At the r²SCAN level, the 11 non-hydroxyl O atoms (those within 4 Å of the defect) at interstitial H (charge -1; as a hydroxyl; nearest metals Ga at 2.4 Å, In at 2.6 Å, Ga at 2.7 Å, Ga at 2.9 Å and Zn at 3.1 Å) in amorphous InGaZnO4 (cooled at 3 K/ps) (remark: not checked against measurements; a learned potential made the glass; metals trap two of the electrons, and in HSE06 such forms are almost never as stable as charge +1; without the cell's charged background, about 0.2 eV higher per unit of positive charge) shows an average O 1s XPS binding-energy shift (initial-state approximation, referenced to the same atoms without the defect) of -0.32 eV.